Calculated properties

Within ωB97M-V/SMD//B3LYP-D4 with no outer waters, [Sr(C6H5O7)(H2O)5]- (solvent: water) (dodecahedral, singlet, ligand bound by 1 alcohol OH and 2 carboxyl O, protonated at coordinated alcohol O; ligand, in any protonation state: citrate) is found to have a minimum Wiberg bond order between Sr and a carboxyl O of the ligand of 0.06, a greatest Wiberg BO of any Sr–O(carboxy) bond of 0.07, a Wiberg bond order from Sr to the ligand's alcohol OH of 0.05, a minimum strontium–water Wiberg bond index of 0.04 and a largest Wiberg index between strontium and any aqua ligand of 0.05.